First-principles data

r²SCAN run on Ag2In2Se3Te [C2] finished: calculated smallest direct gap = 0.423 eV
HSE06 run on NbIrPb [F-43m], on the lattice of NbIrSn finished: calculated smallest direct gap = 1.976 eV
B3LYP run on AlBP2 [P-4m2], +1% biaxial strain in the (001) plane, other dimensions held finished: calculated smallest direct gap = 2.268 eV
r²SCAN run on trigonal Ca₃Se₂Te [P3̄m1, no. 164] finished: calculated smallest direct gap = 2.765 eV
evGW0@r²SCAN run on trigonal GaIn₂Na₃O₆ [P3̄1m, no. 162], +2% uniaxial strain along [0001], other dimensions held finished: calculated smallest direct gap = 4.144 eV
PBEsol run on monoclinic Sn₃CdZnO₈ [Cm, no. 8], +1.5% uniaxial strain along [010] finished: calculated smallest direct gap = 1.216 eV
r²SCANh run on monoclinic InAlK₂O₄ [P2/m, no. 10] finished: calculated smallest direct gap = 4.545 eV
LC-ωPBE run on YTlSSe [P-6m2], -3.6% uniaxial strain along [0001], other dimensions held finished: calculated smallest direct gap = 7.260 eV, energy relative to the unstrained cell = 10.17 meV/atom, uniaxial stress, positive in tension = -3.389 GPa
HSE06 run on Cu2HgSiSe2Te2 [C2] finished: calculated smallest direct gap = 0.852 eV, hole mass (harmonic mean over directions) = 0.203 m_e
r²SCAN+D4 run on Rb2AsBr5 [I4mm] finished: calculated smallest direct gap = 3.057 eV
r²SCAN run on tetragonal CuNa₄RbO₂Se [P4/mmm, no. 123], on the lattice of KNa4CuO2Se finished: calculated smallest direct gap = 2.046 eV
DD-r²SCANH+SOC run on monoclinic NbNaOCl₄ [C2, no. 5] finished: calculated smallest direct gap = 4.736 eV
GW (G0W0 from r²SCAN) run on rhombohedral Bi₂Au₃Rb₂Cs [R3̄m, no. 166] finished: calculated smallest direct gap = 1.687 eV
HSE06 run on trigonal TiCu₂F₆ [P3̄1m, no. 162] finished: calculated smallest direct gap = 2.628 eV
HSE06 run on chalcopyrite SnZnP₂ [I4̄2d, no. 122], -0.8% uniaxial strain along [001] finished: calculated smallest direct gap = 1.667 eV, energy relative to the unstrained cell = 0.349 meV/atom, uniaxial stress, positive in tension = -0.614 GPa [expt.: unstrained SnZnP2 (chalcopyrite, I-42d): band gap = 1.66 eV (at Γ)]
sX-LDA run on SrC2-II [C2/c] finished: calculated smallest direct gap = 3.381 eV